ScAg4In (F-43m, No. 216); DFT (r2SCAN); Bader partial charge averaged over Sc sites 1.57 e; Bader partial charge averaged over Ag sites -0.37 e; Bader partial charge averaged over In sites -0.09 e
La3Cu2Sn4 (C2/m, No. 12); DFT (r2SCAN); Bader partial charge averaged over La sites 1.39 e; Bader partial charge averaged over Cu sites -0.39 e; Bader partial charge averaged over Sn sites -0.85 e
Ca2P2Se6 (R-3, No. 148); r²SCAN+rVV10; Bader partial charge averaged over Ca sites 1.49 e; Bader partial charge averaged over P sites 0.43 e; Bader partial charge averaged over Se sites -0.64 e
TiNi2Ru (P4/mmm); DFT (r2SCAN); Bader partial charge averaged over Ti sites 1.45 e; Bader partial charge averaged over Ni sites -0.38 e; Bader partial charge averaged over Ru sites -0.68 e
CsHg2F8 (Immm, No. 71); DFT (r2SCAN); Bader partial charge averaged over Cs sites 0.96 e; Bader partial charge averaged over Hg sites 1.74 e; Bader partial charge averaged over F sites -0.56 e
AgPb2IrO6 (R3); DFT (r2SCAN); Bader partial charge averaged over Ag sites 0.76 e; Bader partial charge averaged over Pb sites 1.65 e; Bader partial charge averaged over Ir sites 2.07 e; Bader partial charge averaged over O sites -1.02 e
MnNbTe4 (P2/m, No. 10); r²SCAN+rVV10; Bader partial charge averaged over Mn sites 0.88 e; Bader partial charge averaged over Nb sites 1.31 e; Bader partial charge averaged over Te sites -0.55 e
TaH2 (Fm-3m); DFT (r2SCAN); Bader partial charge averaged over Ta sites 1.41 e; Bader partial charge averaged over H sites -0.70 e
Nb3Pt4Ga2 (C2/m, No. 12); DFT (r2SCAN); Bader partial charge averaged over Nb sites 1.21 e; Bader partial charge averaged over Pt sites -1.10 e; Bader partial charge averaged over Ga sites 0.38 e
Ba2AgSi (Amm2, No. 38); DFT (r2SCAN); Bader partial charge averaged over Ba sites 1.10 e; Bader partial charge averaged over Ag sites -0.98 e; Bader partial charge averaged over Si sites -1.22 e
Ba6RhAu2 (Pnnm, No. 58); DFT (r2SCAN); Bader partial charge averaged over Ba sites 0.87 e; Bader partial charge averaged over Rh sites -1.95 e; Bader partial charge averaged over Au sites -1.64 e
BaSrYNbO6 (P222, No. 16); DFT (r2SCAN); Bader partial charge averaged over Ba sites 1.57 e; Bader partial charge averaged over Sr sites 1.64 e; Bader partial charge averaged over Y sites 2.21 e; Bader partial charge averaged over Nb sites 2.87 e; Bader partial charge averaged over O sites -1.38 e
ErRhSn (P-62m, No. 189); DFT (r2SCAN); Bader partial charge averaged over Er sites 1.58 e; Bader partial charge averaged over Rh sites -1.38 e; Bader partial charge averaged over Sn sites -0.21 e
LaPdGeSi (Cmcm, No. 63); DFT (r2SCAN); Bader partial charge averaged over La sites 1.54 e; Bader partial charge averaged over Pd sites -1.13 e; Bader partial charge averaged over Ge sites -0.72 e; Bader partial charge averaged over Si sites 0.30 e
Na2CoAuH6 (P-3m1, No. 164); DFT (r2SCAN); Bader partial charge averaged over Na sites 0.86 e; Bader partial charge averaged over Co sites 0.33 e; Bader partial charge averaged over Au sites -0.12 e; Bader partial charge averaged over H sites -0.32 e
Sr3ZnTa2O9 (P-3m1); DFT (r2SCAN); Bader partial charge averaged over Sr sites 1.65 e; Bader partial charge averaged over Zn sites 1.41 e; Bader partial charge averaged over Ta sites 2.97 e; Bader partial charge averaged over O sites -1.37 e
Ag3NpCl8 (R-3m, No. 166); r²SCAN+rVV10; Bader partial charge averaged over Ag sites 0.70 e; Bader partial charge averaged over Np sites 2.32 e; Bader partial charge averaged over Cl sites -0.55 e
SrPdAl6 (P4/mmm, No. 123); DFT (r2SCAN); Bader partial charge averaged over Sr sites 1.30 e; Bader partial charge averaged over Pd sites -3.34 e; Bader partial charge averaged over Al sites 0.34 e
Ba2PdOsO6 (C2/m); DFT (r2SCAN); Bader partial charge averaged over Ba sites 1.59 e; Bader partial charge averaged over Pd sites 0.89 e; Bader partial charge averaged over Os sites 2.52 e; Bader partial charge averaged over O sites -1.10 e
Ag2MnF8 (C2/m, No. 12); r²SCAN+U; Bader partial charge averaged over Ag sites 1.33 e; Bader partial charge averaged over Mn sites 2.27 e; Bader partial charge averaged over F sites -0.62 e
FeRh3Al4 (P4/mmm, No. 123); DFT (r2SCAN); Bader partial charge averaged over Fe sites -1.59 e; Bader partial charge averaged over Rh sites -2.11 e; Bader partial charge averaged over Al sites 1.98 e
Sr3NiGa10 (Pmmm, No. 47); DFT (r2SCAN); Bader partial charge averaged over Sr sites 1.35 e; Bader partial charge averaged over Ni sites -0.53 e; Bader partial charge averaged over Ga sites -0.35 e
Zr2TiNi2Pd2As4 (Pm, No. 6); DFT (r2SCAN); Bader partial charge averaged over Zr sites 1.68 e; Bader partial charge averaged over Ti sites 1.41 e; Bader partial charge averaged over Ni sites -0.12 e; Bader partial charge averaged over Pd sites -0.47 e; Bader partial charge averaged over As sites -0.89 e
Nb2NiTe6 (C2/m, No. 12); r²SCAN+rVV10; Bader partial charge averaged over Ni sites 0.07 e; Bader partial charge averaged over Nb sites 1.25 e; Bader partial charge averaged over Te sites -0.43 e
Zr5RhCu4 (P4/mmm, No. 123); DFT (r2SCAN); Bader partial charge averaged over Zr sites 1.33 e; Bader partial charge averaged over Rh sites -1.65 e; Bader partial charge averaged over Cu sites -1.25 e
MgRu2O6 (P-31m); DFT (r2SCAN); Bader partial charge averaged over Mg sites 1.78 e; Bader partial charge averaged over Ru sites 2.13 e; Bader partial charge averaged over O sites -1.01 e
YbThGe2O7 (C2, No. 5); DFT (r2SCAN); Bader partial charge averaged over Yb sites 1.76 e; Bader partial charge averaged over Th sites 2.81 e; Bader partial charge averaged over Ge sites 2.47 e; Bader partial charge averaged over O sites -1.36 e
CaLa2Fe3O9 (Pnma, No. 62); r²SCAN+U; Bader partial charge averaged over Ca sites 1.62 e; Bader partial charge averaged over La sites 2.16 e; Bader partial charge averaged over Fe sites 1.91 e; Bader partial charge averaged over O sites -1.30 e
Ca2Pt9Ga6 (P6/mmm, No. 191); DFT (r2SCAN); Bader partial charge averaged over Ca sites 1.50 e; Bader partial charge averaged over Pt sites -0.78 e; Bader partial charge averaged over Ga sites 0.68 e
EuGa2Al2 (I4/mmm, No. 139); DFT (r2SCAN); Bader partial charge averaged over Eu sites 1.26 e; Bader partial charge averaged over Ga sites -1.73 e; Bader partial charge averaged over Al sites 1.10 e
Mg2Rh3Ir3B4 (Pm); DFT (r2SCAN); Bader partial charge averaged over Mg sites 1.64 e; Bader partial charge averaged over Rh sites -0.50 e; Bader partial charge averaged over Ir sites -0.68 e; Bader partial charge averaged over B sites 0.07 e
ZnFeRhO4 (Imma); r²SCAN+U; Bader partial charge averaged over Zn sites 1.34 e; Bader partial charge averaged over Fe sites 1.91 e; Bader partial charge averaged over Rh sites 1.35 e; Bader partial charge averaged over O sites -1.15 e